DFT results

| Formula | Space group | Case | Theory | Remark | Formation energy [eV] |
|---|---|---|---|---|---|
| ZrRu2Sn | P4/mmm | neutral ruthenium monovacancy, 32-atom cell, from the pure elements | r2SCAN+SOC | - | 1.46 |
| In2Sb2SeTe5 | Cm | neutral tellurium monovacancy (site 3 of 5), 30-atom cell, from the pure elements | HSE06+D3(BJ) | doubtful: it includes the strain energy of another functional's geometry | 1.80 |
| BaMg2Sb2 | C2/c | neutral oxygen interstitial, 40-atom cell, from the pure elements | MACE-MPA-0 (machine-learned potential) | - | -2.74 |
| ZrNiInSe3 | Cmcm | neutral nickel monovacancy, 36-atom cell, from the pure elements | optB88-vdW | doubtful: it includes the strain energy of another functional's geometry | 0.20 |
| CaPt2AlSi | P4/nmm | neutral platinum monovacancy (4-fold site), 30-atom cell, from the pure elements | hybrid DFT (HSE06) | doubtful: it includes the strain energy of another functional's geometry | 2.04 |
| TaNb2Mo2Si10 | Fmmm | neutral niobium monovacancy, 45-atom cell, from the pure elements | r2SCAN+rVV10 | - | 4.67 |
| americium(III) chloride (AmCl3) | P6_3/m | neutral lithium interstitial, 24-atom cell, from the pure elements | DFT (r2SCAN) | doubtful: the cells may be in different spin or electronic states, so their differences needn't come from the stated change | -3.88 |
| In6N2P3As | Cm | neutral indium monovacancy (site 2 of 4), 36-atom cell, from the pure elements | DFT (r2SCAN) | - | 2.92 |
| La2Au2Al | P4/mbm | neutral lanthanum monovacancy, 30-atom cell, from the pure elements | hybrid DFT (HSE06) | doubtful: it includes the strain energy of another functional's geometry | 2.93 |
| YScAsSe | R3m | neutral selenium monovacancy, 52-atom cell, from the pure elements | optB86b-vdW | doubtful: it includes the strain energy of another functional's geometry | 4.59 |
| La2Ni3GaGe4 | P-4m2 | neutral Ge-on-Ni antisite (4-fold site), 30-atom cell, from the pure elements | DFT (r2SCAN) | - | 0.75 |
| Sr2Pd3Ge | R-3m | neutral germanium monovacancy, 24-atom cell, from the pure elements | DFT (PBEsol) | - | 2.40 |
| Y2Sc3AlN6 | Pm | neutral nitrogen monovacancy (site 3 of 6), 24-atom cell, from the pure elements | r2SCAN+D3(BJ) | - | 3.95 |
| La2Pt4InSi3 | P-4m2 | neutral Si vacancy (4-fold site), 30-atom cell, from the pure elements | DFT (PBEsol) | - | 1.75 |
| Mn2NiGe | P4/mmm | neutral H interstitial, 32-atom cell, from the pure elements | DFT-LDA | doubtful: it includes the strain energy of another functional's geometry | -0.90 |
| ruthenium (Ru) | R-3m | neutral hydrogen interstitial, 36-atom cell, from the pure elements | SOGGA | doubtful: it includes the strain energy of another functional's geometry | -0.06 |
| MgPd4In3 | I4/mmm | neutral antisite palladium on the indium sublattice (8-fold site), 32-atom cell, from the pure elements | MACE-MPA-0 (machine-learned potential) | - | 0.55 |
| Sc2Fe3Ir | R-3m | neutral Ir-on-Fe antisite, 24-atom cell, from the pure elements | DFT (r2SCAN) | - | -1.05 |
| GaAl2P2Sb | Imm2 | neutral antisite antimony on the gallium sublattice, 30-atom cell, from the pure elements | OFR2 | doubtful: it includes the strain energy of another functional's geometry | 2.02 |
| Ga3AlN4 | R3m | neutral antisite aluminum on the gallium sublattice (site 2 of 3), 32-atom cell, from the pure elements | vdW-DF | doubtful: it includes the strain energy of another functional's geometry | -2.42 |
| Ru2Pt2NiAl5 | P4/mmm | neutral antisite aluminum on the platinum sublattice, 40-atom cell, from the pure elements | r2SCAN-L | doubtful: it includes the strain energy of another functional's geometry | 1.78 |
| titanium ditelluride (TiTe2) | R-3m | neutral tellurium monovacancy, 36-atom cell, Ti-rich | DFT-LDA | doubtful: it includes the strain energy of another functional's geometry | 0.90 |
| Ti3Pt2NiGe3 | P3m1 | neutral titanium monovacancy (next to 6 Ge, 3 Ni and 1 Pt), 36-atom cell, from the pure elements | hybrid DFT (HSE06) | doubtful: it includes the strain energy of another functional's geometry | 5.20 |
| HfSnSSe3 | P3m1 | neutral selenium monovacancy (site 1 of 6), 36-atom cell, from the pure elements | HSE06+D3(BJ) | doubtful: it includes the strain energy of another functional's geometry | 1.71 |